Simulation summary

We ran LDA on IrMn (space group #123) (+3% strain along the [110] axis, no transverse cell relaxation) (remark: doubtful) and found that its magnetic moment is 0.43 μ_B/atom.